Computed values

Formula & Symmetry & System & Theory & Remark & Result \\
\hline
InAs & F-43m & (111) surface, 21.2 Å slab, relaxed in the 1×1 cell, cut between atomic planes 2.65 Å apart, with In outermost on one side and As on the other & r2SCAN & may depend on the slab's thickness & work function φ (on the side cut with In outermost) 4.0 eV; work function φ (on the side cut with As outermost) 5.3 eV \\
PbSe(111) surface & Fm-3m & slab thickness 17.8 Å, surface cell 1×1, ions relaxed, plane spacing d = 1.78 Å at the cut, as-cut terminations Se and Pb & r2SCAN & may depend on the slab's thickness & work function φ (on the side cut with Se outermost) 6.2 eV; work function φ (on the side cut with Pb outermost) 3.0 eV \\
NiSi & Pnma & (100) surface, MnP-type structure, axes b < a < c, 15.3 Å slab, with a stepped cut in a cell of 6.49 × 6.49 Å at 118° & r2SCAN & may depend on the slab's thickness & work function φ (the lower of its 2 distinct values) 4.8 eV; work function φ (the higher of its 2 distinct values) 4.9 eV \\